Computed values

formula  space group  case  functional  remark  formation energy [eV/atom]
W5Ir4Ni  P4/mmm  -  r²SCAN  -  -0.20
MgLaRhSi2  I-4m2  -  HSE  doubtful: it includes the strain energy of another functional's geometry  -0.84
Ba₂In₅Al₃  P4̄m2, tetragonal  -  PET-OMAD-S (machine-learned potential)  -  -0.32
GaS₂  P1̄, triclinic  sheet, 1 layer  rSCAN  doubtful: it includes the strain energy of another functional's geometry  -0.56
Ga4PSb3  P-43m  -  rSCAN  doubtful: the cell isn't fully relaxed  -0.25
La₂ScGe₂  P4/mbm, tetragonal  -  GGA-PBEsol  -  -0.81
ZnGa₄As₄S  R3m, rhombohedral  -  r²SCAN  -  -0.54
Ca₂Au₄AgGa₃  P4̄m2, tetragonal  -  r²SCAN  -  -0.54
HfCrSi  Pnma  -  SevenNet-l3i5 (machine-learned potential)  -  -0.62
Mg₆In₂N  Fm3̄m, cubic  -  GGA-PBEsol  -  -0.27
TaRh  P4/mmm, tetragonal  -  r2SCAN+SOC  -  -0.50
Zn₈AlGa  C2/m, monoclinic  -  r2SCAN-L  doubtful: it includes the strain energy of another functional's geometry  0.06
Zr₂Pt₂S₆TeSe  Cm, monoclinic  -  rev-vdW-DF2  doubtful: it relaxed to a cell whose proportions differ from the given one's by over 8%  -1.04
LaGa₂Si₂  P3̄m1, trigonal  -  HSE  doubtful: it includes the strain energy of another functional's geometry  -0.40
NbPd  P4/mmm, tetragonal  -  DFT-LDA  doubtful: it includes the strain energy of another functional's geometry  -0.33
YbHg₂  P6/mmm, hexagonal  -  HSE  doubtful: it includes the strain energy of another functional's geometry  -0.47